Simulation summary

At the r2SCAN+rVV10 level, Ba3 C1 Cs1 F4 N5 (Cmme) shows a density of 4.43 g/cm³, an energy above competing phases of 17 meV/atom and a cohesive energy of 5.20 eV/atom.

According to r2SCAN+rVV10, Be1 Hg1 S2 (I4̄2d) has a density of 5.99 g/cm³, an energy above competing phases of 41 meV/atom and a cohesive energy of 3.39 eV/atom.

According to r2SCAN+rVV10, Br3 Lu1 Tb1 (C2/m) has a density of 6.69 g/cm³ and an energy above competing phases of 34 meV/atom.

According to r2SCAN, Al4 Au7 S10 (Ibam) has a density of 6.33 g/cm³, an energy above competing phases of 59 meV/atom, a cohesive energy of 3.85 eV/atom and a states at Fermi level of 0.27 per eV per atom.